## Cd$_{5}$HgS$_{3}$Se$_{3}$ (Cm, No. 8)
Stillinger-Weber (force field) results
mean atomic volume: 26.3 Å3/atom

## W$_{4}$SeS$_{7}$ (Cm, No. 8), biaxial ε$_{∥}$ = -1%, (100) plane
PET-OMat-S+D3(BJ) (machine-learned potential) results
E$_{strained}$ − E$_{unstrained}$: 3.054 meV/atom
average in-plane stress (σ$_{xx}$ + σ$_{yy}$)/2 (tensile > 0): -2.757 GPa

## La$_{2}$Ru$_{6}$InSi$_{3}$ (Pmm2, No. 25), +3% axial strain along [001] at fixed cross-section
PBEsol results
average nearest-neighbor distance ⟨d$_{NN}$⟩: 2.582 Å
shortest bond length from La to its first coordination sphere: 3.170 Å

## NaBa3N (P63/mmc), +4.5% shear strain between [0001] and [1-100]
r2SCAN results
average nearest-neighbor distance ⟨d$_{NN}$⟩: 3.029 Å

## Si$_{2}$CGe (Pmm2, No. 25)
optB88-vdW results
mean atomic volume: 16.0 Å3/atom

## SrCd2As2 (P-3m1)
HSE06@PBE results
theoretical E$_{g}$: 0.88 eV

## Ti$_{4}$CN$_{3}$ (C2/m, No. 12)
PET-MAD-S 1.6 (machine-learned potential) results
mean atomic volume: 9.7 Å3/atom

## awaruite (Ni$_{3}$Fe), +2.4% equibiaxial strain in (110), other strain components zero
PBEsol results
average nearest-neighbor distance ⟨d$_{NN}$⟩: 2.465 Å
shortest bond length from Fe to its first coordination sphere: 2.465 Å
maximum first-shell bond length around iron: 2.525 Å

## WSiC$_{2}$ (R3m, No. 160), +2.25% axial strain along [0001] at fixed cross-section
PBE+SOC results
theoretical E$_{g}$: 0.00 eV

## bcc Sn (Im$\bar{3}$m, No. 229)
PET-OMAD-S (machine-learned potential) results
remark: doubtful: it includes the strain energy of another functional's geometry
structural energy difference relative to the Pm$\bar{3}$m form: -15.48 meV/atom

## Mg$_{6}$P$_{3}$As (R$\bar{3}$m, No. 166)
PET-OMAD-S (machine-learned potential) results
c$_{44}$: 41.48 GPa

## HfMoCN (P3m1), +6.75% shear strain between [11-20] and [0001]
PBE results
D(E) averaged from about 0.2 eV below to about 0.2 eV above E$_{F}$: 0.380 states/eV per atom
avg. Fermi velocity v$_{F}$: 3.803 10⁵ m/s
E$_{strained}$ − E$_{unstrained}$: 18.57 meV/atom
shear stress: 7.942 GPa

## GeWS$_{3}$Se (P3m1, No. 156), at 3 GPa
rev-vdW-DF2 results
mean atomic volume: 18.4 Å3/atom

## MnFe$_{3}$Sb$_{8}$O$_{16}$ (C222, No. 21)
PBE+U results
ΔE$_{f}$: -1.75 eV per atom

## SrAl$_{2}$B$_{2}$O$_{7}$ (R32, No. 155)
HSE06 results
theoretical E$_{g}$: 6.39 eV

## TaCo$_{4}$Ni$_{3}$Si$_{4}$ (Pm, No. 6)
PBEsol results
mean atomic volume: 11.2 Å3/atom

## SnGeO$_{4}$ (P321, No. 150)
PBEsol results
hole effective mass (harmonic mean over directions): 1.658 mₑ

## Al$_{2}$AsSb (P3m1, No. 156)
r2SCAN results
remark: doubtful: it includes the strain energy of another functional's geometry
ΔE$_{f}$: -0.39 eV per atom

## LiLaZrTiO6 (P2/m)
PBE results
mean atomic volume: 12.7 Å3/atom

## α-quartz SiO2 (P3221), +1% biaxial strain in the (0001) plane
PBEsol results
theoretical E$_{g}$: 5.65 eV
measured: unstrained SiO2 (quartz, P3121): band gap 9.0 eV (approximate)

## NbWAl (P$\bar{6}$m2, No. 187)
PBEsol results
density of states at the Fermi energy: 0.663 states/eV per atom
avg. Fermi velocity v$_{F}$: 4.591 10⁵ m/s

## SiZrCN (P4/mmm)
PET-OMAD-S (machine-learned potential) results
mean atomic volume: 11.0 Å3/atom

## CaMnBi$_{2}$ (P4/nmm, No. 129), biaxial ε$_{∥}$ = -1%, (110) plane
PBEsol results
out-of-plane strain ε$_{⊥}$ for the (110) orientation: 0.415 %

## MnNi$_{5}$O$_{8}$ (F$\bar{4}$3m, No. 216)
PBE+U results
ΔE$_{f}$: -1.17 eV per atom